Computed values

formula, symmetry, functional, calculated minimum direct band gap [eV]
monoclinic ordered Hf0.5Zr0.5S1.5Se0.5, "Pm, No. 6", WC, 0.835